Simulation summary

r²SCAN predicts that rhombohedral La<sub>2</sub>Mg<sub>15</sub>Zn<sub>2</sub> (R-3m, #166) has a permittivity at 633 nm (ε1) of -19 and a permittivity at 633 nm (ε2) of 21.
r²SCAN predicts that cubic PdBe<sub>5</sub> (F-43m, #216) has a states at the Fermi level per eV per atom of its element (Pd 4d) of 0.23.
r²SCAN gives Na2OsO5 (Cc) a formation energy of -1.41 eV/atom.
r²SCAN gives U3Np2P2 (C2/m) a states at the Fermi level of 0.81 per eV per atom.